chalcopyrite MgSiN2, (110) surface, film thickness 6.5 Å
functional: HSE06@PBE
EA: 2.51 eV

Si3Ge2Sn (space group Imm2), (100) surface, 6.0 Å film, hydrogen-capped
functional: DFT-LDA
EA: 3.53 eV

Bi5SbTe9 (space group Cm, #8), freestanding sheet, 2 ML
functional: PBE0@PBE
EA: 4.06 eV

GeSb2S2Te2 (space group R3m), sheet, 2 layers
functional: rVV10
remark: doubtful
EA: 6.13 eV

w-BN, (11-20) surface, film thickness 5.1 Å
functional: DFT-LDA
EA: 3.09 eV
measured: BN (cubic, F-43m): electron affinity = -0.3 eV

MgZnO2 (space group R-3m, #166), (10-10) surface, film thickness 3.5 Å
functional: PBE+D3
EA: 4.21 eV

hexagonal GaP, (11-20) surface, film thickness 9.7 Å
functional: HSE06@PBE
EA: 3.64 eV
measured: GaP (F-43m): electron affinity = 3.61 eV

Sb2Se3 (space group Pnma, #62), freestanding sheet, 1-layer slab
functional: r2SCAN+D4
EA: 4.29 eV
measured: Sb2Se3 (Pnma): electron affinity = 4.15 eV

MnPtS4, freestanding sheet
functional: DFT-LDA
EA: 5.95 eV

β-GaSe (space group P63/mmc), sheet, 3 layers
functional: rev-vdW-DF2
EA: 4.40 eV
measured: GaSe (phase not stated): electron affinity = 3.35 eV

tetragonal BaFe2As2 (space group I4/mmm, #139), (100) surface, film thickness 3.9 Å
functional: GGA-PBEsol
remark: doubtful
EA: 4.12 eV

Bi3SbS3Te3, freestanding sheet
functional: GGA-PBEsol
remark: doubtful
EA: 4.97 eV

Cd2SSe (space group Pmn21, #31), (100) surface, film thickness 8.4 Å
functional: r2SCAN meta-GGA
EA: 4.19 eV

TiSiC2 (space group R3m), (11-20) surface, 8.0 Å film
functional: GGA-PBE
EA: 3.56 eV

In3PAsSb (space group Cm, #8), (010) surface, film thickness 8.9 Å
functional: GGA-PBE
EA: 3.97 eV

BaS2 (space group Cmcm, #63), (001) surface, film thickness 15.0 Å
functional: GGA-PBEsol
EA: 3.01 eV

zincblende InSb, (110) surface, film thickness 18.4 Å
functional: GGA-PBEsol
EA: 4.17 eV
measured: electron affinity = 4.59 eV (single crystal, (110) face, photoelectric threshold minus gap)

SrI2 (space group Pnma, #62), (100) surface, film thickness 6.3 Å
functional: PBE+D3
EA: 2.42 eV

GeSi5 (space group Imm2), (100) surface, 7.8 Å film, hydrogen-capped
functional: DFT-LDA
EA: 3.68 eV

K4PtNiH4 (space group P4/mmm), (110) surface, 8.5 Å film
functional: GGA-PBE
EA: 2.15 eV

B2NP (space group R3m, #160), (11-20) surface, film thickness 5.8 Å
functional: GGA-PBEsol
EA: 4.28 eV

rocksalt ZnO (space group Fm-3m, #225), (001) surface, film thickness 12.8 Å
functional: GGA-PBEsol
EA: 4.36 eV
measured: ZnO (P63mc): electron affinity = 4.2 eV

GeBiSbTe4 (space group R3m, #160), freestanding sheet, 1-layer slab
functional: optB88-vdW
EA: 4.38 eV

ZrO2 (space group Pca21), (100) surface, 8.0 Å film
functional: AM05
EA: 3.20 eV
measured: ZrO2 (phase not stated): electron affinity = 2.4 eV